Calculated properties

crystal & symmetry & system & functional & result \\
\hline
V2MoSe6 & P-1 & - & r²SCAN+D3(BJ) & lattice constant a 3.313 Å; lattice constant b 7.417 Å; lattice constant c 8.111 Å \\
Cd8SeTe7 & R3m & Cl substituting for Te (site 5 of 7), 14.3% Cl & r2SCAN & lattice constant a 4.610 Å; lattice constant c 89.29 Å; mean distance from the doped site to its 4 nearest neighbours 2.768 Å; change in volume per atom -0.523 % \\
FePd7 & No. 69 & - & r2SCAN & lattice constant a 5.512 Å; lattice constant b 5.514 Å; lattice constant c 15.44 Å \\
Ta2NbP3 & - & (10-10) thin film, about 10 Å thick ({11-20} on the underlying hexagonal axes) & PBEsol & lattice constant a 5.689 Å; lattice constant b 9.958 Å; mean distance to the nearest neighbour 2.480 Å; height between the outermost atoms 8.282 Å \\
TaCo3 & No. 194 & Rh atom occupying a Co lattice site (Rh_{Co}), 1 in 18 & r2SCAN & lattice constant a 5.141 Å; lattice constant c 4.136 Å; mean distance from the doped site to its 12 nearest neighbours 2.584 Å; change in volume per atom 1.515 % \\
Sr4AuGa & P4/mmm & - & PBEsol & lattice constant a 3.848 Å; lattice constant c 14.25 Å; density 4.856 g/cm³; mean distance to the nearest neighbour 3.279 Å; shortest distance between two atoms 3.255 Å \\
MgZn2O3 & Amm2 & Fe substituting for Zn (site 3 of 4), 1 in 8 & r²SCAN+rVV10 & lattice constant a 4.324 Å; lattice constant b 3.471 Å; lattice constant c 17.84 Å; mean distance from the doped site to its 5 nearest neighbours 2.074 Å; change in volume per atom 0.448 % \\
L12 Fe3Ga & Pm-3m & W substituting for Ga, 1 in 8 & r2SCAN & lattice constant a 3.643 Å; mean distance from the doped site to its 12 nearest neighbours 2.609 Å; change in volume per atom 0.331 % \\